Within LDA, ReCl$_{6}$ (rhenium hexachloride) (R$\bar{3}$) ([0001] axis strained uniaxially by -3%) (remark: doubtful) is found to have a strain energy E$_{s}$ of 3.623 meV/atom and a stress along the uniaxial loading direction (positive for tension) of -1.911 GPa. ScInN$_{2}$ (C2/m) ((001) biaxial strain, ε$_{∥}$ = +1.6%, ε$_{⊥}$ = 0) was studied in PBE (remark: doubtful), where its strain energy E$_{s}$ equals 7.694 meV/atom. Ag$_{2}$NiSn (P4/nmm) ((110) biaxial strain, ε$_{∥}$ = +3%, ε$_{⊥}$ = 0) was studied in PET-MAD-S 1.6 (machine-learned potential), where its strain energy E$_{s}$ equals 16.12 meV/atom and its half-trace of the in-plane stress tensor (compression negative) equals 4.757 GPa. Within LDA, Sn2Ge2SSe3 (R-3m) (+1.6% biaxial strain in the (0001) plane) is found to have a strain energy E$_{s}$ of 3.246 meV/atom and a half-trace of the in-plane stress tensor (compression negative) of 1.495 GPa. Within PET-OMAD-S+D3(BJ) (machine-learned potential), tsumoite (bismuth monotelluride) ((0001) biaxial strain, ε = +1.2%) is found to have a strain energy E$_{s}$ of 1.059 meV/atom and a half-trace of the in-plane stress tensor (compression negative) of 0.443 GPa. TaNbP2 (Imm2) (-1% uniaxial strain along [010]) was studied in PBEsol, where its strain energy E$_{s}$ equals 1.397 meV/atom and its stress along the uniaxial loading direction (positive for tension) equals -2.823 GPa. Within PBE, Pb$_{2}$SnTiO$_{6}$ (Pmm2) ((001) biaxial strain, ε = -0.8%) is found to have a strain energy E$_{s}$ of 0.968 meV/atom and a half-trace of the in-plane stress tensor (compression negative) of -1.301 GPa. WMo$_{3}$ (P2/m) ([001] axis strained uniaxially by +1.2%) was studied in r2SCAN (remark: doubtful), where its strain energy E$_{s}$ equals 2.565 meV/atom. Co$_{4}$GeSi$_{3}$ (R3) ((0001) biaxial strain, ε = +1%) was studied in PBEsol, where its strain energy E$_{s}$ equals 2.636 meV/atom and its half-trace of the in-plane stress tensor (compression negative) equals 4.016 GPa. Within r2SCAN, AlH$_{3}$ (aluminum hydride) (R$\bar{3}$c) ((10$\bar{1}$0) biaxial strain, ε$_{∥}$ = -2.25%, ε$_{⊥}$ = 0) is found to have a strain energy E$_{s}$ of 3.689 meV/atom and a half-trace of the in-plane stress tensor (compression negative) of -3.181 GPa. Within MACE-MPA-0 (machine-learned potential), ZrVAl$_{6}$ (P4/mmm) (shear strain of +1.5% between the [110] and [001] directions) is found to have a strain energy E$_{s}$ of 0.880 meV/atom and a shear stress σ$_{s}$ of 1.188 GPa. InGaMgO$_{4}$ (R3m) ((0001) biaxial strain, ε = -3%) was studied in PET-OMat-S (machine-learned potential), where its strain energy E$_{s}$ equals 18.56 meV/atom and its half-trace of the in-plane stress tensor (compression negative) equals -8.536 GPa.